Simulation summary

monoclinic HfO2 (space group P21/c), Si on Hf's site next to Ta on Hf's site, in its lowest form at each charge
functional: HSE06
remark: the supercell may bias an open shell's anisotropy; its two charges lie on unlike sites or axes; not checked against measurements
Fermi level above E<sub>V</sub> at which the stable charge state changes between +1 and 0, for a hydrostatic volume change of -1.5%: 4.761 eV
Fermi level above E<sub>V</sub> at which the stable charge state changes between +1 and 0, for a hydrostatic volume change of +1.5%: 4.605 eV
CTL (+1/0) referenced to the valence band edge, -2% in-plane biaxial strain on (001): 4.881 eV
defect level E(+1/0) − E<sub>v</sub>, uniaxially stressed along [100] to -1% strain: 4.724 eV
defect level E(+1/0) − E<sub>v</sub>, uniaxially stressed along [100] to +1% strain: 4.630 eV